Calculated properties

a mean-field microkinetic model on r2SCAN+rVV10//rev-vdW-DF2 (worse than guessing on published processes) run on NiCp2/purge/Al(C2H5)3/purge sequence for thermal Ni2Al3 ALD on Ni2Al3(10-11) with Al termination, doses: 10 Pa for 2 s then 100 Pa for 10 s, with 5 s purges (remark: this model missed its lab check; the model has no sink for the precursor's carbon, so any that stays limits growth; the cycles deposit an excess of the co-reactant's metal, with solid C favoured; the co-reactant alone keeps depositing its own metal) finished: net growth per cycle (GPC) of Al at 400 °C = 18 atoms/nm², net growth per cycle (GPC) of Ni at 400 °C = 0.00 atoms/nm²